Q: What does rev-vdW-DF2//r2SCAN+rVV10 give for the reaction O-HfI3* + NH3 → O-HfI2(NH2)* + HI (co-reactant's ligand exchange; following O-H* + HfI4 → O-HfI3* + HI; the grafted Hf is bonded to one O and one OH of the surface) on α-cristobalite SiO2(101) with 4.9 single silanols per nm² (1.63 nm² cell) (remark: not checked against measurements)?
A: The binding energy before reaction (negative if bound) is -1.12 eV, the reaction energy from separated reactants to separated products is 0.77 eV, the ΔE_rxn from the separated reactants to the separated products, at the most favourable site found is 0.60 eV, the reaction energy to the adsorbed product state, referenced to the separated reactants, before desorption is 0.24 eV and the desorption energy of the volatile product is 0.53 eV.